Computed values

According to r2SCAN, the (41-53) twin boundary in WC-type TaN (remark: not checked against measurements; a lower structure may exist) has a separation work with plain, relaxed crystal surfaces as the final state of 3.58 J m⁻².